DFT results

Crystal & Space group & Functional & Heat of formation [eV/atom] \\
\hline
LiMoO₂(PO₄) & P1, triclinic & r²SCAN & -2.20 \\